Computed values

[DFT (r2SCAN)] tetragonal MgGa₂Sn intermetallic (P4/mmm, no. 123): CIE 1976 lightness = 94, color coordinate a* = 1, b* = 1, chroma in the CIE L*a*b* colour space = 2
[DFT (r2SCAN)] tetragonal Sr₂CuPdO₄ (strontium copper palladium oxide) (P4/mmm, no. 123): C11 = 305 GPa, C12 = 116 GPa, C13 = 48.4 GPa, C33 = 163 GPa, C44 = 47.9 GPa, C66 = 94.8 GPa
[DFT (r2SCAN)] rhombohedral Li₄Pu₃AsS₈ (R3̄m, no. 166): electric field gradient Vzz at As = -3.31 ×10²¹ V/m², As-site field-gradient asymmetry parameter = 0.00, As quadrupolar coupling magnitude = 24.9 MHz, highest As NQR frequency = 12.4 MHz
[DFT (r2SCAN)] orthorhombic BaRh₅Sb₃ (barium rhodium antimonide) (Cmcm, no. 63): reflectivity at 450 nm = 53 %, reflectivity at 550 nm = 53 %, reflectivity at 633 nm = 58 %, reflectivity at 650 nm = 58 %
[DFT (r2SCAN)] orthorhombic GaAm₂SbO₇ (Imma, no. 74): calculated Eg^dir = 0.30 eV, calculated band gap with SOC = 0.21 eV
[DFT (r2SCAN)] Zr2Ir2Sn (P4/mbm): mean Bader charge on zirconium atoms = 1.73 e, mean Bader charge on iridium atoms = -1.66 e, mean Bader charge on tin atoms = -0.12 e
[DFT (r2SCAN)] CuSbS2 (Cc): 3d orbital population per Cu atom (occupied states) = 9.7, barycentre of the filled part of the Cu 3d band referenced to the valence band edge Ev = -1.80 eV, 5s orbital population per Sb atom (occupied states) = 1.8, barycentre of the filled part of the Sb 5s band referenced to the valence band edge Ev = -8.97 eV, 5p orbital population per Sb atom (occupied states) = 2.5, 3p orbital population per S atom (occupied states) = 4.7
[DFT (r2SCAN)] tetragonal TiPd₂Zn₃ intermetallic (P4mm, no. 99): density of states at the Fermi level = 0.42 per eV per atom